Computed values

* polar orthorhombic hafnia [Pca2_1], N–H defect pair (N_O–H_i), charge -1, spin 1/2, on the O site with 3 Hf at a mean 2.10 Å, about C1 symmetry, nucleus: Hf with 6 O at 2.03 to 2.25 Å and 1 N at 2.17 Å, 3.53 Å from the atom with the most spin: DD-PBE0 on HSE06 geometries (remark: hardly checked against measurements for such a metal; this charge is never the stable one; the electron may be partly the host's own; the orbital term is left out, and may be large; the isotropic part lacks core polarization) isotropic hyperfine coupling constant of ¹⁷⁷Hf 17.2 MHz, ¹⁷⁷Hf anisotropic hyperfine parameter b (A∥ = a + 2b) 0.41 MHz